First-principles data

formula & space group & case & method & shear modulus [GPa] & Young's modulus [GPa] \\
\hline
Pd$_{13}$Te$_{3}$ & Fd$\bar{3}$m & - & r²SCAN & 25 & 71 \\
Sr$_{2}$Rh$_{2}$Sb & C2/c & - & r2SCAN+rVV10 & 32 & 85 \\
YCo$_{3}$B$_{2}$ & P6/mmm & - & r²SCAN & 139 & 340 \\
Ti$_{2}$Pd$_{9}$Tl & P4/mmm & - & r²SCAN & 73 & 192 \\
β-silver(I) telluride & - & - & r2SCAN+rVV10 & 17 & 47 \\
FeTaSe3 & P21/m & - & r2SCAN+rVV10 & 22 & 55 \\
TiWSi & P$\bar{6}$2m & - & r²SCAN & 94 & 246 \\
K$_{2}$BeSe$_{2}$ & Ibam & - & r2SCAN+rVV10 & 14 & 36 \\
Pd$_{5}$AgP & P4/mmm & - & r²SCAN & 49 & 134 \\
Sr$_{2}$Cu$_{2}$In & R$\bar{3}$m & - & r2SCAN+rVV10 & 15 & 39 \\
YFe2GaC & Cmcm & - & r²SCAN & 56 & 147 \\
Y$_{2}$Ru & I4/mcm & - & r²SCAN & 24 & 64 \\
SrAg$_{2}$SiSe$_{4}$ & I222 & - & r2SCAN+rVV10 & 17 & 46 \\
Y$_{4}$InN$_{3}$ & P6$_{3}$/mmc & - & r2SCAN+rVV10 & 82 & 200 \\
CsCrF$_{4}$ & P$\bar{6}$2m & - & r2SCAN+U & 22 & 54 \\
Bi$_{7}$FeSb$_{24}$Se$_{48}$ & Cm & - & r2SCAN+rVV10 & 9 & 26 \\
Zr$_{2}$As$_{3}$Se & P4mm & - & r²SCAN & 63 & 160 \\
CaNi$_{7}$Al$_{16}$O$_{32}$ & Cm & - & r2SCAN+U & 53 & 147 \\
YPd$_{6}$Cd$_{5}$ & P2/m & - & r²SCAN & 21 & 60 \\
ordered Ga$_{0.75}$Al$_{0.25}$Sb & I$\bar{4}$2m & - & r²SCAN & 34 & 84 \\
clinopyroxene CaMnGe$_{2}$O$_{6}$ & - & - & r2SCAN+U & 47 & 123 \\
Sc$_{3}$Cu$_{2}$Ag & P4/mmm & - & r2SCAN+rVV10 & 42 & 110 \\
WMn$_{2}$Ni$_{9}$ & P4/mmm & - & r²SCAN & 102 & 263 \\
Sr$_{2}$La$_{8}$TiSi$_{5}$O$_{26}$ & P1 & - & r²SCAN & 53 & 139 \\
Mo3Se4 & R-3 & - & r²SCAN & 20 & 50 \\
Rb$_{2}$Cd$_{2}$O$_{3}$ & P2$_{1}$/c & - & r²SCAN & 18 & 48 \\
KNi$_{2}$Ge$_{2}$ & I4/mmm & - & r²SCAN & 9 & 26 \\
Pr$_{2}$Pd$_{2}$Cd & P4/mbm & - & r²SCAN & 27 & 73 \\
Na$_{3}$PtIn$_{3}$O$_{8}$ & C2/m & - & r²SCAN & 50 & 126 \\
Zr$_{4}$Al$_{2}$S & C2/m & - & r²SCAN & 56 & 146 \\
ScSbS3 & P21/m & - & r2SCAN+rVV10 & 17 & 42 \\
MgCo2B2 & I4/mmm & no spin & r²SCAN & 117 & 292 \\